Simulation summary

compound; symmetry; case; theory; remark; result
Zr2CoGa3; P63/mmc; (10-10)-oriented surface, 13.5 Å thick film; EV93; -; density of states within about 0.2 eV of the Fermi level 0.969 states/eV per atom
Nb2AgF12; P-1; freestanding sheet, number of layers: 1; r2SCAN-L; -; density of states within about 0.2 eV of the Fermi level 0.376 states/eV per atom
Hf2Sn; -; slab model of the (001) surface, thickness of about 14 Å, with substitution of the outermost Hf by Ti; DFT (r2SCAN); -; density of states within about 0.2 eV of the Fermi level 1.379 states/eV per atom
Ru2GeSn; P4/mmm; (110)-oriented surface, 8.7 Å thick film; v2-sregTM; -; density of states within about 0.2 eV of the Fermi level 0.554 states/eV per atom
Ta5Mo2; -; slab model of the (0001) surface, ~13 Å thick ({111} of the parent cubic lattice), outermost Ta replaced by Nb; vdW-DF-C09; -; density of states within about 0.2 eV of the Fermi level 1.073 states/eV per atom
Nb3Cr; Fm-3m; (110)-oriented surface, 9.0 Å thick film; hybrid DFT (HSE06); -; density of states within about 0.2 eV of the Fermi level 0.883 states/eV per atom
TiAl3N4; I4/mmm; (100) surface, 6.2 Å film; optB88-vdW; -; density of states within about 0.2 eV of the Fermi level 0.410 states/eV per atom
Zr2Ni2Sb; -; slab model of the (100) surface, ≈10-Å-thick layer with the outermost Ni substituted by Cu, indices in the ordered crystal's lattice basis; hybrid DFT (HSE06); -; density of states within about 0.2 eV of the Fermi level 0.418 states/eV per atom
Co2GaGe2; P-3m1; (0001)-oriented surface, 4.7 Å thick film; DFT (PBEsol); -; density of states within about 0.2 eV of the Fermi level 0.766 states/eV per atom
Au7Ag2; P-31m; (0001)-oriented surface, 14.2 Å thick film; DFT (PBEsol); -; density of states within about 0.2 eV of the Fermi level 0.280 states/eV per atom
LaIr2B2C; I4/mmm; (100) surface, 7.7 Å film; rev-vdW-DF2; -; density of states within about 0.2 eV of the Fermi level 0.463 states/eV per atom
Sr2MgIn2; P4/mbm; (100) surface, 15.8 Å film; hybrid DFT (HSE06); -; density of states within about 0.2 eV of the Fermi level 0.614 states/eV per atom
Ni3Cu2Al; P-3m1; (0001) surface, 18.5 Å film; r2SCAN+rVV10; -; density of states within about 0.2 eV of the Fermi level 0.822 states/eV per atom
TaPtSe5; Cmcm; freestanding sheet, number of layers: 1; DFT-LDA; doubtful; density of states within about 0.2 eV of the Fermi level 0.253 states/eV per atom
BaFeP; P4/nmm; (100)-oriented surface, 9.5 Å thick film; DFT (PBEsol); -; density of states within about 0.2 eV of the Fermi level 1.074 states/eV per atom
Zr2Ti3Si4; P21/c; (010) surface, 6.8 Å film; r2SCAN+SOC; -; density of states within about 0.2 eV of the Fermi level 0.807 states/eV per atom
IrCo2Pt; P4/nmm; (100) surface, 5.6 Å film; hybrid DFT (HSE06); -; "density of states within about 0.2 eV of the Fermi level 0.393 states/eV per atom; spin polarisation near the Fermi level 12.53 %"
Ca8Ga2Si; C2/m; (100)-oriented surface, 8.5 Å thick film; DFT (PBEsol); -; density of states within about 0.2 eV of the Fermi level 0.973 states/eV per atom
LaCo2; P6/mmm; (11-20)-oriented surface, 3.9 Å thick film; hybrid DFT (HSE06); doubtful: the cells may be in different spin or electronic states, so their differences needn't come from the stated change; "density of states within about 0.2 eV of the Fermi level 0.229 states/eV per atom; spin polarisation near the Fermi level 82.55 %; largest spin moment on one atom 1.893 μB"
MgPt5Zn4; P4/mmm; (101) surface, 8.5 Å film; r2SCAN+SOC; -; density of states within about 0.2 eV of the Fermi level 0.291 states/eV per atom
Sn2HgBi2; P-1; (001)-oriented surface, 5.7 Å thick film; optB86b-vdW; doubtful; density of states within about 0.2 eV of the Fermi level 0.720 states/eV per atom
YIrSn; Pnma; (001) surface, 8.0 Å film; DFT (r2SCAN); doubtful; density of states within about 0.2 eV of the Fermi level 0.604 states/eV per atom
Nb2Au3; I4/mmm; (110)-oriented surface, 6.1 Å thick film; HSEsol; -; density of states within about 0.2 eV of the Fermi level 0.581 states/eV per atom
Nb8V2Mo; C2/m; (100) surface, 15.1 Å film; r2SCAN+SOC; -; density of states within about 0.2 eV of the Fermi level 1.276 states/eV per atom